Computed values

Crystal; Space group; Case; Method; Result; experiment
MgBe3Ge4P8; C2; -; r2SCAN meta-GGA; computed minimum vertical band gap 1.440 eV; -
InB3N4; Amm2; -0.75% biaxial strain in the (010) plane; HSE06 hybrid DFT; "computed minimum vertical band gap 2.057 eV; hole conductivity effective mass (directional harmonic mean) 0.745 m₀; E_strained − E_unstrained 1.885 meV per atom; direction-averaged in-plane stress σ_ip (positive for tension) -4.017 GPa"; -
CS2; Cmce; at 1 GPa; HSE06+D3; "computed minimum vertical band gap 3.864 eV; hole conductivity effective mass (directional harmonic mean) 1.149 m₀; median optical excitation energy 5.262 eV"; -
Zn2SiO4; I-42d; at 2.5 GPa; GGA-PBEsol; computed minimum vertical band gap 2.906 eV; Zn2SiO4 (willemite, R-3) at ambient pressure: band gap = 5.4 eV